First-principles data

With DFT-r2SCAN, we obtain for Fe₃Pt₂Al in P2/m, no. 10 (remark: the magnetic order is undecided) a net magnetic moment μ of 1.52 μB/atom.
With DFT-r2SCAN, we obtain for Zn4N2BrCl in I-42m a net magnetic moment μ of 0.00 μB/atom.
Calculations on K₆Ir₂O₉ in Cm, no. 8 with DFT-r2SCAN yield a net magnetic moment μ of 0.00 μB/atom.
Calculations on NaGdZn₆Ni₈(CN)₃₂ in I-4, no. 82 with DFT-r2SCAN (remark: the magnetic order is undecided) yield a net magnetic moment μ of 0.09 μB/atom.
Calculations on Ba₅Ge₃ in P4/ncc, no. 130 with DFT-PBEsol yield a net magnetic moment μ of 0.00 μB/atom.
Calculations on TaPd₁₇Zn₇Al₇ in F-43m, no. 216 with DFT-r2SCAN yield a net magnetic moment μ of 0.00 μB/atom.
Calculations on BaLaInHfO₆ in Pc, no. 7 with DFT-r2SCAN yield a net magnetic moment μ of 0.00 μB/atom.
Calculations on Ni₂Pd in P2/m, no. 10 with DFT-r2SCAN yield a net magnetic moment μ of 0.67 μB/atom.
With DFT-r2SCAN, we obtain for Ir₂(SeO₃)₃ in P6₃/m, no. 176 a net magnetic moment μ of 0.00 μB/atom.
Calculations on FeTaO₄ in C2/m, no. 12 with r2SCAN+U yield a net magnetic moment μ of 0.00 μB/atom.
Calculations on YZr₂ in P6/mmm, no. 191 with DFT-r2SCAN yield a net magnetic moment μ of 0.00 μB/atom.
Calculations on Zn₂Ga₃AlO₈ in R-3m, no. 166 with DFT-r2SCAN yield a net magnetic moment μ of 0.00 μB/atom.
With DFT-r2SCAN, we obtain for Mn₂Ni₃Ga in P6₃/mmc, no. 194 a net magnetic moment μ of 0.00 μB/atom.
With DFT-r2SCAN, we obtain for Ag₄HgGe₂S₇ in Cc, no. 9 a net magnetic moment μ of 0.00 μB/atom.
Calculations on calcite-type MgCO₃ with r2SCAN+rVV10 yield a net magnetic moment μ of 0.00 μB/atom.
Calculations on β-HgS in F-43m with HSEsol yield a net magnetic moment μ of 0.00 μB/atom.
With HSEsol, we obtain for Hg2CdZnS4 in P2 a net magnetic moment μ of 0.00 μB/atom.
Calculations on Cs₇InAs₈S₁₆ in P1, no. 1 with r2SCAN+rVV10 yield a net magnetic moment μ of 0.00 μB/atom.
With DFT-r2SCAN, we obtain for Zn₉Ge₈Ta₂O₃₀ in R-3, no. 148 a net magnetic moment μ of 0.00 μB/atom.
With r2SCAN+rVV10, we obtain for NaCaSb in P4/nmm, no. 129 a net magnetic moment μ of 0.00 μB/atom.
Calculations on Rh5In4Al in Cmmm with r2SCAN+rVV10 yield a net magnetic moment μ of 0.00 μB/atom.
With r2SCAN+rVV10, we obtain for K2Ba2O3 in R-3m a net magnetic moment μ of 0.00 μB/atom.
With r2SCAN+rVV10, we obtain for Bi₈Se in P2₁/m, no. 11 a net magnetic moment μ of 0.00 μB/atom.
Calculations on Ac₃P₂S in Immm, no. 71 with r2SCAN+rVV10 yield a net magnetic moment μ of 0.00 μB/atom.